Computed values

PrCu2Ge2 (I4/mmm), (100) surface, 4.1 Å film / DFT-PBEsol / magnetic moment per atom: 0.45 μB per atom
Mg2CdSe2Te (No. 36), (100)-oriented surface, 19.6 Å film / PBEsol+D3 / E_vac − E_VBM: 5.75 eV
Ge2Sb2SeTe4 (No. 8) / DFT-PBEsol (remark: without LO-TO splitting) / highest optical phonon frequency at Γ: 163 1/cm
NbWMo2Si8 (No. 139) / DFT (r2SCAN) / a-axis length: 4.554 Å / unit cell dimension c: 15.82 Å
Zr3NiIrPdAl3 (P-6) / vdW-DF / calculated bandgap: 0.00 eV
Rb2CaCl2I2 (I4/mmm) / DFT (r2SCAN) / hole effective mass (harmonic mean over directions): 1.362 mₑ
orthorhombic perovskite barium titanate, Mo substituting for Ti, 1 in 8 / DFT (r2SCAN) / a-axis length: 4.005 Å / length of lattice vector b: 5.686 Å / unit cell dimension c: 5.699 Å / mean distance between the dopant and its 6 nearest neighbours: 2.030 Å / ΔV/V (per-atom volumes): -0.350 %
Cd3STe2 (P3m1), neutral Cd vacancy (site 6 of 6), 48-atom cell, from the pure elements / DFT (r2SCAN) / ΔE_f: 3.16 eV
La2Zr3Zn2, (11-20) thin film, about 8 Å thick (on the ordered crystal's own axes), with Lu for the outermost La / BEEF-vdW / density of electronic states g(E) within roughly 0.2 eV on either side of the Fermi level: 1.184 states/eV per atom
Pd3Ni5Ge4 (No. 6), Pt substituting for Pd (site 1 of 3), 1 in 6 / PET-MAD-S 1.6 (machine-learned potential) / substitution energy: 0.13 eV
FePd2Au (No. 123), (110)-oriented surface, 5.9 Å film / BLYP / magnetic moment per atom: 0.95 μB per atom
Ba4AgZn (No. 123), Cd substituting for Zn, 1 in 4 / DFT-PBEsol / density of electronic states g(E) within roughly 0.4 eV on either side of the Fermi level: 1.017 states/eV per atom
W2IrRh (No. 139), (100)-oriented surface, 3.9 Å film / HSEsol / calculated bandgap: 0.00 eV
IrCo2Pt (No. 166), (11-20)-oriented surface, 5.3 Å film / hybrid DFT (HSE06) / magnetic moment per atom: 1.41 μB per atom
Nb3N2 (No. 167), (10-11)-oriented surface, 8.7 Å film / PET-MAD-S 1.6 (machine-learned potential) / surface energy: 2.71 J/m^2
ZrPd6Bi (No. 123) / DFT (LDA) / density of electronic states g(E) within roughly 0.4 eV on either side of the Fermi level: 0.437 states/eV per atom
Sc3Pt2Ga3, (10-10) thin film, about 12 Å thick (on the ordered crystal's own axes) / BEEF-vdW / density of electronic states g(E) within roughly 0.2 eV on either side of the Fermi level: 0.559 states/eV per atom
ordered Sc0.25Ga0.5Al0.25N (No. 38), P substituting for N (next to 1 Al, 2 Ga and 1 Sc), 1 in 16 / r2SCAN+rVV10 / substitution energy: 2.65 eV
TiSnS4 (No. 82), In substituting for Ti, 1 in 5 / DFT-PBEsol / net μ_spin per cell: 0.999 Bohr magnetons / maximum spin magnetic moment on a single atom: 0.101 Bohr magnetons
TiTaMoRu (No. 216), Hf substituting for Ta, 1 in 8 / HSE12s / density of electronic states g(E) within roughly 0.4 eV on either side of the Fermi level: 0.650 states/eV per atom
ordered Ba0.25Sr0.5Ca0.25Te (No. 10), Sb substituting for Te (next to 1 Ba, 2 Ca and 3 Sr), 1 in 16 / DFT-PBEsol (remark: doubtful: the moment doesn't fit the electron count, so bands are partly filled on this k-mesh) / net μ_spin per cell: 0.664 Bohr magnetons / maximum spin magnetic moment on a single atom: 0.294 Bohr magnetons
Mg2ZnN2 (I4/mmm) / HSE03 / calculated E_g^dir: 1.244 eV
In3Al2Sb5 (R3m), (11-20) surface, 9.0 Å film / hybrid DFT (HSE06) / surface energy: 0.46 J/m^2
Cs2BaCd2Se4 (No. 12), (010)-oriented surface, 6.7 Å film / DFT (r2SCAN) / E_vac − E_VBM: 3.43 eV